## surface reaction NHN_ads → NH_ads + N_ads on single-crystal Ru(0001)
RPBE//rev-vdW-DF2 results
energy barrier for the surface reaction from the adsorbed initial state: 0.76 eV

## reaction MoH(EtCp)* → Mo(EtCp)* + H* on Mo(110)
optB88-vdW//rev-vdW-DF2 results
remark: the same calculation in rev-vdW-DF2 missed its lab check
energy barrier for the surface reaction from the adsorbed initial state: 0.34 eV